First-principles data

According to r2SCAN meta-GGA, an O atom (bonded to 4 In; 3.46 Å from the defect) at an O vacancy (charge +2; the missing O was bonded to 4 In; nearest metals In at 2.2 Å, In at 2.4 Å, In at 2.5 Å, In at 2.5 Å and In at 3.0 Å) in amorphous 3:2:1 indium-gallium-zinc oxide (remark: such values missed their lab check; a learned potential made the glass) has a nuclear quadrupole coupling constant C_Q of ¹⁷O of -2.38 MHz and an electric field gradient asymmetry parameter of 0.77.
At the HSE06 hybrid DFT level, an O vacancy near the Al2O3/In-terminated InAs(001) interface (0.2 Å into the InAs from interface 2, the lower cation-terminated (001) face of InAs against Al2O3, at a site bonded to 1 Al + 2 In, Fermi level at the VBM of InAs, against O2 molecules) (remark: one site in one model; includes a wider rearrangement of the stack; not converged with the cell's size; an unsure charge correction; not checked against measurements) shows an E_f (q = +2) of 0.04 eV.
According to HSE06 ΔSCF on r2SCAN+rVV10 geometries, an F atom (bonded to Si, and to Al of the surface) of intact adsorbed SiF2 on bare α-Al2O3 (0001) substrate (coverage = 0.73/nm2) (remark: not checked against measurements; partly dissociated, with a bond stretched by over 18%; at best metastable, as a reacted form is lower) has a F 1s core-electron binding energy shift (ΔCEBE) relative to F bound to Si in an isolated SiF2 molecule of -1.45 eV.
At the PBEsol on r2SCAN+rVV10 geometries level, a short-circuited TiN(111)/HfO2(001)/TiN(111) capacitor with a polar Pca2_1 film and Ti-terminated electrodes (8 cation planes thick, rock-salt TiN strained to fit the film, abrupt single-domain model, polarization counted from cubic fluorite, with 1 O added for each outermost cation at its top interface, at the top electrode) (remark: the same calculation in r2SCAN+rVV10 missed its lab check; includes any change in the interface's bonding) shows an electron barrier change ΔΦn upon polarization switching (away from the electrode minus toward it) of 0.61 eV.